Calculations on layered hexagonal Al₀.₇₅Sc₀.₂₅N alloyed with Ca and Si (4.17% and 4.17% of the cation sublattice, respectively), flat layers imposed (relaxed lattice parameters and positions (zero stress), one Al₃₂Sc₁₂Si₂Ca₂N₄₈ SQS, no configurational averaging) with r2SCAN (remark: not checked against measurements) yield an energy above the wurtzite phase of 143.7 meV per formula unit.

Calculations on Zn-Hf codoped zincblende Al₀.₇₅Sc₀.₂₅N with 8.33% and 8.33% of the cations replaced, respectively (relaxed lattice parameters and positions (zero stress), one Al₂₈Sc₁₂Hf₄Zn₄N₄₈ SQS, no configurational averaging) with HSE06 on r2SCAN+rVV10 geometries (remark: not checked against measurements) yield an energy above the wurtzite phase of 109.6 meV per formula unit.

With r2SCAN, we obtain for planar-constrained hexagonal h-ZnS with 25% of the cations replaced by Cd (relaxed lattice parameters and positions (zero stress), one Zn₃₆Cd₁₂S₄₈ SQS, no configurational averaging) (remark: not checked against measurements) an energy above the wurtzite phase of 305.3 meV per formula unit.

Calculations on layered hexagonal Al₀.₆₇Sc₀.₃₃N alloyed with Mg and Hf (4.17% and 4.17% of the cation sublattice, respectively), flat layers imposed (relaxed lattice parameters and positions (zero stress), one Al₂₈Sc₁₆Hf₂Mg₂N₄₈ SQS, no configurational averaging) with PBEsol (remark: not checked against measurements) yield an energy above the wurtzite phase of 15.6 meV per formula unit.

Calculations on planar-constrained hexagonal h-AlN with 4.17% of the cations replaced by Fe (relaxed lattice parameters and positions (zero stress), one Al₄₆Fe₂N₄₈ SQS, no configurational averaging) with HSE06 on r2SCAN+rVV10 geometries (remark: not checked against measurements) yield an energy above the wurtzite phase of 212.3 meV per formula unit.

Calculations on the zinc-blende phase of AlN in which magnesium substitution for 12.5% of the cations is compensated by vacancies on 4.17% of the nitrogen sublattice (relaxed lattice parameters and positions (zero stress), one Al₄₂Mg₆N₄₆ SQS, no configurational averaging) with LDA (remark: not checked against measurements) yield an energy above the wurtzite phase of 76.5 meV per formula unit.

Calculations on planar-constrained hexagonal h-Zn₀.₆₇Mg₀.₃₃O with 4.17% of the cations replaced by Ca (relaxed lattice parameters and positions (zero stress), one Zn₃₀Mg₁₆Ca₂O₄₈ SQS, no configurational averaging) with PBEsol (remark: not checked against measurements) yield an energy above the wurtzite phase of 48.6 meV per formula unit.

Calculations on rock salt GaN with As on 2.08% of the anion sites (relaxed lattice, Ga₄₈N₄₇As simulation cell) with HSE06 on r2SCAN+rVV10 geometries (remark: the same calculation in r2SCAN+rVV10 missed its lab check) yield an energy above the wurtzite phase of 985.1 meV per formula unit.

With PBEsol, we obtain for Li+Si co-substituted rocksalt GaN (cation-site fractions: 12.5% Li, 25% Si) (relaxed lattice parameters and positions (zero stress), one Ga₃₀Si₁₂Li₆N₄₈ SQS, no configurational averaging) (remark: the same calculation in r2SCAN+rVV10 missed its lab check) an energy above the wurtzite phase of 605.7 meV per formula unit.

With r2SCAN+rVV10, we obtain for Na+Ga co-substituted rocksalt ZnO (cation-site fractions: 16.7% Na, 16.7% Ga) (relaxed lattice parameters and positions (zero stress), one Zn₃₂Na₈Ga₈O₄₈ SQS, no configurational averaging) (remark: this method missed its lab check) an energy above the wurtzite phase of 10.3 meV per formula unit.

With HSE06 on r2SCAN+rVV10 geometries, we obtain for zinc blende AlN with In on 16.7% of the cation sites and Gd on 16.7% of the cation sites (stress-free, one quasi-random Al32In8Gd8N48 cell) (remark: not checked against measurements) an energy above the wurtzite phase of 46.4 meV per formula unit.

Calculations on Li-Zr codoped zincblende GaN with 8.33% and 16.7% of the cations replaced, respectively (relaxed lattice parameters and positions (zero stress), one Ga₃₆Zr₈Li₄N₄₈ SQS, no configurational averaging) with HSE06 on r2SCAN+rVV10 geometries (remark: not checked against measurements) yield an energy above the wurtzite phase of 86.3 meV per formula unit.